Calculated properties

| crystal | case | functional | remark | ΔE_seg from a substitutional site in bulk Al3Sc (negative = attractive) [eV] |
|---|---|---|---|---|
| Σ5 (310)[001] symmetric tilt CSL boundary in L1₂ Al3Sc with Al substituted by Ti | substituting on the most compressed Al site, one solute atom per 1.06 nm² | r²SCAN | not checked against measurements | 0.31 |